Simulation summary

[PBEsol on HSE06 geometries] hafnon (HfSiO4), Si–Si complex (Si(Hf)–Si(Hf)), charge +3, spin 3/2, about C1 symmetry, nucleus: Si with 4 O at 1.60 to 1.70 Å, 1.7 Å from the atom with the most spin (remark: the isotropic part lacks core polarization): isotropic ²⁹Si hyperfine coupling a = 10.5 MHz, axial ²⁹Si hyperfine coupling b (A∥ = a + 2b) = -0.26 MHz